Q: What does r²SCAN+U, with a whole hole give for β-CrPO4 (Cmcm) (element: O, hole: whole)?
A: The first inflection of the O K edge in r2SCAN+U is 532.0 eV, the first peak of the O K edge in r2SCAN+U is 532.85 eV, the cross-section at the first peak of the O K edge in r2SCAN+U is 0.488 Mb and the tallest peak of the O K edge in r2SCAN+U is 537.0 eV.

Q: What does r²SCAN+U, with a whole hole give for Gd3CuO6 (P-1) (element: O, hole: whole)?
A: The first inflection of the O K edge in r2SCAN+U is 527.6 eV, the first peak of the O K edge in r2SCAN+U is 528.02 eV, the cross-section at the first peak of the O K edge in r2SCAN+U is 0.351 Mb and the tallest peak of the O K edge in r2SCAN+U is 536.9 eV.